Ba2CrRuO6 [P63mc], transition: Curie by r²SCAN → energy of disordered spins above the order 155 meV per spin, share of their size that disordered spins keep 103 %, change of pressure as the spins disorder 1.0 GPa